* hexagonal germania, Y_Ge–Y_Ge complex, charge -1, spin 1/2, about C1 symmetry, nucleus: Ge with 4 O at 1.73 to 1.77 Å, 2.81 Å from the atom with the most spin: DD-PBE0 on HSE06 geometries (remark: this charge is never the stable one) C_Q(⁷³Ge) -24.8 MHz, net spin within the atom's Voronoi cell -0.003 electrons